DFT results

Task: estimate the r2SCAN meta-GGA result for Bi on the Zr site in lead zirconate titanate 50/50 (space group R3m) (remark: this charge state isn't settled).
Answer: Bader charge of the Bi atom (defect charge +1) 2.65 e and Bader charge of the Bi atom (defect charge -1) 2.00 e